First-principles data

With PBE0-D3(BJ)//ωB97X-D3(BJ), we obtain for the gas-phase dissociative electron attachment e⁻ + Ta(OMe)3 → Ta(OMe)2 + OCH3⁻ (remark: not checked against measurements; a ground state's spin is unsure) a thermochemical threshold energy at 0 K of 3.33 eV. With r2SCAN-D4//ωB97X-D3(BJ), we obtain for the gas-phase dissociative electron attachment e⁻ + ZrF(NMe2) → Zr(NMe2)⁻ + F (remark: not checked against measurements; a ground state's spin is unsure) a thermochemical threshold energy at 0 K of 6.34 eV. With B2GP-PLYP-D3(BJ)//ωB97X-D3(BJ), we obtain for the gas-phase dissociative electron attachment e⁻ + AlHBr2 → AlBr2⁻ + H (remark: not checked against measurements) a thermochemical threshold energy at 0 K of 0.99 eV. With ωB97M-V//ωB97X-D3(BJ), we obtain for dissociative ionization of gaseous Cr(PF3)3 by electron impact to give Cr(PF3)2 + PF3⁺ + 2 e⁻ (remark: not checked against measurements; a ground state's spin is unsure) a thermochemical threshold energy at 0 K of 12.34 eV. With r2SCAN-D4//ωB97X-D3(BJ), we obtain for the gas-phase dissociative ionization e⁻ + PCl2Br → PClBr + Cl⁺ + 2 e⁻ (remark: not checked against measurements) a thermochemical threshold energy at 0 K of 16.23 eV. With PBE0-D3(BJ)//ωB97X-D3(BJ), we obtain for the gas-phase EI fragmentation pathway PCl2(NCO) + e⁻ → PCl(NCO) + Cl⁺ + 2e⁻ (remark: not checked against measurements) a thermochemical threshold energy at 0 K of 16.23 eV. With CCSD(T)//ωB97X-D3(BJ), we obtain for the gas-phase dissociative ionization e⁻ + NiI(NH2) → NiI + NH2⁺ + 2 e⁻ (remark: not checked against measurements) a thermochemical threshold energy at 0 K of 14.07 eV. With r2SCAN-D4//ωB97X-D3(BJ), we obtain for the gas-phase dissociative ionization e⁻ + CuF(dmap) → CuF⁺ + dmap + 2 e⁻ (dmap: 1-dimethylamino-2-propoxo) (remark: not checked against measurements) a thermochemical threshold energy at 0 K of 13.87 eV.